| crystal | space group | functional | resistivity × MFP, worst axis [×10⁻¹⁶ Ω m²] |
|---|---|---|---|
| Cu2NiLa | Cmcm | DFT-r2SCAN | 25.9 |